{"formula": "Ba2O8Pt3", "sg": "C2/m", "case": "compare: mixture", "xc": "GGA-PBE", "volume per atom (PBE) [Å³/atom]": 15.73, "energy of formation calculated with the PBE functional [eV per atom]": -1.289}
{"formula": "CuPS", "sg": "Cmc2_1", "xc": "HSEsol", "calculated band gap [eV]": 1.77}
{"formula": "Br5Cs2Sb", "sg": "I4mm", "xc": "r²SCAN+rVV10", "net magnetization [μ_B/atom]": 0.00}
{"formula": "F6KRb2Tl", "sg": "Fm-3m", "xc": "r2SCAN meta-GGA", "net magnetization [μ_B/atom]": 0.00}
{"formula": "C2LiN3Si4", "sg": "C222_1", "xc": "r2SCAN meta-GGA", "formation enthalpy [eV per atom]": -0.81}
{"formula": "B4HfV", "sg": "P6/mmm", "xc": "r2SCAN meta-GGA", "mass density [g/cc]": 8.57, "energy relative to the most stable decomposition products [meV per atom]": 41, "cohesion energy [eV per atom]": 6.85, "D(E_F) [per eV per atom]": 0.30}
{"formula": "Ba3Li4Sn8", "sg": "C2/m", "xc": "r2SCAN meta-GGA", "formation enthalpy [eV per atom]": -0.59}
{"formula": "FeO3Tc", "sg": "Cc", "xc": "r²SCAN+U+rVV10", "formation enthalpy [eV per atom]": -1.61}
{"formula": "BaIrSi", "sg": "P2_13", "xc": "GGA-PBE", "net magnetization [μ_B/atom]": 0.00}
{"formula": "Li3Nd2LuSe2S4", "sg": "P-3m1", "case": "(0001) surface", "xc": "r2SCAN meta-GGA", "remark": "4f levels left out", "ionization potential [eV]": 4.59}
{"formula": "Na2O6TcW", "sg": "P-1", "xc": "r²SCAN+U", "volume [Å³/atom]": 11.3}
{"formula": "O11Si2Ti4", "sg": "P-1", "xc": "HSE06 hybrid DFT", "Heyd–Scuseria–Ernzerhof (HSE06) energy gap E_g [eV]": 0.85}